Computed values

ordered CuIn₀.₅Al₀.₅S₂ in #82 was studied in DD-r2SCANH with spin-orbit coupling, where its calculated band-gap energy equals 2.25 eV.
Within G0W0 with spin-orbit coupling, ordered Mg₀.₅Cd₀.₅GeP₂ in #82 is found to have a calculated band-gap energy of 2.24 eV.